{"compound": "CrMnTe₂", "space_group": "P-3m1", "method": "DFT-PBEsol", "average volume per atom [Å3/atom]": 21.0}
{"compound": "rutile-type magnesium fluoride", "system": "point defect Va_Mg⁰, biaxially strained by +1.5% in the (001) plane, cell of 24 atoms", "method": "DFT-PBE", "net spin magnetization integrated over the cell [Bohr magnetons]": 2, "largest local spin magnetic moment μ_spin [Bohr magnetons]": 0.350}
{"compound": "TaMn₂ Laves phase", "system": "(10-10) surface plane, slab thickness = 4.1 Å", "method": "DFT-PBEsol", "remark": "doubtful", "mean NN distance [angstrom]": 2.337, "film thickness t from the outermost nuclear positions [angstrom]": 2.528, "minimum interatomic distance [angstrom]": 2.073}
{"compound": "GeSb₂Se₄", "space_group": "R3m", "method": "rev-vdW-DF2", "cell length a [angstrom]": 4.023, "unit-cell edge length c [angstrom]": 38.92}